| compound | symmetry | system | theory | result |
|---|---|---|---|---|
| TiCoPtGa | I-4m2, tetragonal | at 4 GPa | TM | near-Fermi-level density of states (DOS, window half-width ≈ 0.2 eV) 0.328 states/eV per atom; average Fermi velocity 2.402 10⁵ m/s |
| Ba2SrSc | P4mm | - | PET-MAD-S 1.6 (machine-learned potential) | B0 13 GPa |